DFT results

PtAl2 (Fm-3m), fluorite-type structure, under a constant hydrostatic tension of 2 GPa, in shear on (001) along [110], other stresses relaxed, stress and strain counted from the hydrostatic state
functional: DFT-r2SCAN
remark: past the first instability in r2SCAN
Al–Al distance for the most elongated Al–Al neighbor pair under 14% shear strain: 3.172 angstrom
Al–Al distance for the most elongated Al–Al neighbor pair under 17.5% shear strain: 3.239 angstrom
Al–Al distance for the most elongated Al–Al neighbor pair under 21% shear strain: 3.307 angstrom
Al–Al distance for the most elongated Al–Al neighbor pair under 24.5% shear strain: 3.367 angstrom
Al–Al distance for the most elongated Al–Al neighbor pair under 28% shear strain: 3.431 angstrom
Al–Al distance for the most elongated Al–Al neighbor pair under 31.5% shear strain: 3.484 angstrom